Task: estimate the rVV10 result for Bi3GeSbTe7 in P3m1, #156 (-1.5% isotropic strain within the (0001) plane).
Answer: mh* (harmonic average over directions) 0.091 m0, E_strained − E_unstrained 3.141 meV per atom and average in-plane stress (tensile positive) -1.003 GPa

Q: What does DFT-PBEsol give for GeO4Si in I-4, #82 (remark: doubtful)?
A: The mh* (harmonic average over directions) is 5.460 m0.

Q: What does DFT (LDA) give for thorium brannerite (O6ThTi2)?
A: The mh* (harmonic average over directions) is 1.264 m0.

Task: estimate the DFT-PBE result for NaNbO2S in P4/mmm, #123 (remark: doubtful).
Answer: mh* (harmonic average over directions) 0.415 m0

Task: estimate the GFN1-xTB (tight binding) result for S3Se5W4 in Pm, #6.
Answer: mh* (harmonic average over directions) 0.724 m0

Task: estimate the GFN1-xTB (tight binding) result for GeSi2N4 in P21/m (+1% biaxial strain in the (010) plane, other dimensions held).
Answer: mh* (harmonic average over directions) 2.119 m0, E_strained − E_unstrained 2.955 meV per atom and average in-plane stress (tensile positive) 3.896 GPa

Task: estimate the DFT-PBEsol result for BiLi6Sb in R-3m, #166 (-0.5% isotropic strain within the (0001) plane).
Answer: mh* (harmonic average over directions) 0.224 m0, E_strained − E_unstrained 0.415 meV per atom and average in-plane stress (tensile positive) -0.490 GPa

Task: estimate the RPBE result for GeHf3N8Si2 in Pm, #6 (remark: doubtful).
Answer: mh* (harmonic average over directions) 2.095 m0

Q: What does DFT-PBE give for KScZr2O6 in Amm2?
A: The mh* (harmonic average over directions) is 1.865 m0.

Q: What does DFT-PBEsol give for AlLa2O6Sc in P4/mmm, #123 (pressurized to 8 GPa) (remark: doubtful)?
A: The mh* (harmonic average over directions) is 0.902 m0.

Q: What does DFT-PBE give for AlGa4InN6 in P3m1, #156?
A: The mh* (harmonic average over directions) is 0.556 m0.

Task: estimate the rev-vdW-DF2 result for Br6CsGe2K in Pm, #6 (-1% [100] uniaxial strain) (remark: doubtful).
Answer: mh* (harmonic average over directions) 2.442 m0